- BaGdO (space group P4/nmm, tetragonal): r²SCAN mass per unit volume 4.94 g/cm³, energy of cohesion 4.97 eV per atom, D(E_F) 0.48 per eV per atom
- PdSc2O4 (space group P21/c): r²SCAN mass per unit volume 5.18 g/cm³, formation energy with respect to competing phases 107 meV atom⁻¹, energy of cohesion 6.18 eV per atom, D(E_F) 0.05 per eV per atom
- OsSbSe (space group P21, monoclinic): r2SCAN+rVV10 mass per unit volume 10.80 g/cm³, formation energy with respect to competing phases 34 meV atom⁻¹, energy of cohesion 4.91 eV per atom; vs lab value: OsSbSe (arsenopyrite type, P21/c): density = 10.89 g/cm³ (298 K, X-ray density)
- FeAlRh2O6 (space group P-6m2, hexagonal): r2SCAN+U mass per unit volume 6.17 g/cm³, formation energy with respect to competing phases 50 meV atom⁻¹